DFT results

When a neutral O vacancy (V_O) (next to 2 Ge and 1 Mg) in trigonal Mg4Sn3Ge3O16 (P3m1) (26-atom simulation cell) is calculated with B3LYP, the computed widest gap in the density of states around E_F is 3.116 eV and the computed ε(lowest unoccupied) − ε(highest occupied) is 3.116 eV.
We ran HISS on neutral interstitial Br (Br_i) in hexagonal KAs4O6Br (P6/mmm) (36-atom simulation cell) and found that its computed widest gap in the density of states around E_F is 2.667 eV, its computed ε(lowest unoccupied) − ε(highest occupied) is 2.053 eV, its net μ_spin per cell is 1 Bohr magnetons and its maximum atom-resolved spin moment is 0.410 Bohr magnetons.
We ran PBEsol on Si substituting for In (Si_In) in rhombohedral InGa5P6 (indium gallium phosphide) (R3) (site fraction 1/4) (remark: doubtful: the k-mesh, or the interpolation on it, may be too coarse) and found that its computed widest gap in the density of states around E_F is 1.059 eV.
When a neutral W vacancy (V_W) in monoclinic CaWO4 (calcium tungsten oxide) (P2/c) (24-atom simulation cell) is calculated with HSE06, the computed widest gap in the density of states around E_F is 4.298 eV and the computed ε(lowest unoccupied) − ε(highest occupied) is 4.298 eV.
When Sb substituting for Te (Sb_Te) in tetragonal Ra2TeF2 (I4/mmm) (site fraction 1/5) is calculated with r²SCAN+D3(BJ)-ATM, the computed widest gap in the density of states around E_F is 2.187 eV.
We ran HSE06 on I substituting for Te (I_Te) (site 2 of 4) in monoclinic AuGa5Te8 (gold gallium telluride) (C2) (site fraction 1/16) and found that its computed widest gap in the density of states around E_F is 0.545 eV and its computed ε(lowest unoccupied) − ε(highest occupied) is 0.000 eV.
We ran PBEsol on 2H-BaNiO3 (P63/mmc) and found that its computed widest gap in the density of states around E_F is 1.083 eV and its computed ε(lowest unoccupied) − ε(highest occupied) is 1.083 eV.
When RbScHgBr6 (P312) is calculated with HSE06+SOC, the computed widest gap in the density of states around E_F is 3.135 eV and the computed ε(lowest unoccupied) − ε(highest occupied) is 3.135 eV.
When a neutral N vacancy (site 5 of 6) in Sc5Al3N8 (P4mm) (32-atom cell) is calculated with HSE06 (remark: doubtful), the computed widest gap in the density of states around E_F is 0.784 eV, the net μ_spin per cell is 0.000 Bohr magnetons and the maximum atom-resolved spin moment is 0.000 Bohr magnetons.
We ran TASK on Fr2MgH4 (I4/mmm) and found that its computed widest gap in the density of states around E_F is 5.015 eV and its computed ε(lowest unoccupied) − ε(highest occupied) is 5.015 eV.
We ran HISS+SOC on Al substituting for B (Al_B) in tetragonal CuHg2BSe4 (I-4) (site fraction 1/5) and found that its computed widest gap in the density of states around E_F is 1.153 eV and its computed ε(lowest unoccupied) − ε(highest occupied) is 1.153 eV.
When H substituting for O (H_O) (5-fold site) in orthorhombic Ca2SnO4 (calcium tin oxide) (Pbam) (site fraction 1/32) is calculated with HLE17, the computed widest gap in the density of states around E_F is 3.683 eV and the computed ε(lowest unoccupied) − ε(highest occupied) is 0.000 eV. Experiment gives undoped Ca2SnO4 (Pbam) a band gap of 5.05 eV.